DFT results

At the PBEsol on r²SCAN geometries level, one impact of a neutral 25 eV Br atom on Si₃N₄ (amorphous, with F and NH, rearranged) (0° incidence (along the normal), aimed 0.1 Å from the top Si atom, passing an F 0.6 Å above the top at 0.69 Å and an Si 0.8 Å below the top at 0.10 Å, slab temperature 0 K) (remark: not checked against measurements; one trajectory, not a mean; a learned potential made the glass) shows a lasting energy change (of the relaxed slab holding the Br and whatever left it, at rest, over the untouched slab and the free projectile) of 3.81 eV.